compound & space group & case & method & result \\
\hline
GaMg$_2$AgS$_4$ & Pmn2$_1$ & Au replacing Ag, site fraction 1/4 & PBE0@PBE & calculated largest gap near E$_F$ 3.756 eV; calculated occupied-unoccupied gap 3.756 eV \\
CaF2-type Al$_2$Pt & - & (110) slab, 6.3 Å slab & DFT (PBE) & mean nearest-neighbour distance 2.527 Å; geometric slab thickness excluding atomic radii 4.057 Å; shortest interatomic distance d$_{min}$ 2.510 Å \\
D019 Co$_3$Mo & - & Fe replacing Co, site fraction 1/18 & DFT (PBE) & electronic DOS in a window of about ±0.4 eV centered on the Fermi energy 0.938 states/eV per atom; spin polarisation of the electronic states near the Fermi level -2.20 %; M$_{tot}$ per cell 5.845 μB; largest on-site spin moment 0.504 μB \\
Ga$_5$AlSe$_6$ & - & free-standing 2D crystal & DFT (PBE) & formation energy -0.6 eV/atom \\